| crystal | theory | ΔE<sub>ads</sub>(O, θ = 1/4 ML) [eV] | differential O chemisorption energy (1/4 → 1/2 ML) [eV] | differential adsorption energy of oxygen on going from 1/2 to 1 monolayer [eV] | O–surface stretching frequency at 1/4 ML [cm-1] |
|---|---|---|---|---|---|
| chemisorbed O on 1 ML Ir/Rh(111) strained by -2% | PET-MAD (a learned potential) | -2.69 | -2.29 | -0.733 | 535 |